Formula & Space group & Method & Remark & Total magnetic moment per atom [μ_B/atom] & expt. \\
\hline
Ni3Fe2Mn & C2/m & PBE & - & 1.5 & - \\
Cu3Co & Cmmm & PBE & - & 0.3 & - \\
FeMn2Rb2O4 & C2/c & r2SCAN & - & 0.0 & - \\
Co2TeO6 & P42/mnm & r2SCAN & - & 0.0 & - \\
MnPdBa3O6 & R-3c & r2SCAN & - & 0.5 & - \\
MnK2S2 & Ibam & PBEsol & not the ground state & 1.0 & - \\
Sr2IrO2S2 & Imm2 & vdW-DF-C09 & - & 0.0 & - \\
Fe2O3 (iron(III) oxide) & R-3c & revTPSS & - & 0.4 & Fe2O3 (γ, defect spinel, Fd-3m): saturation moment per atom = 0.5 μB \\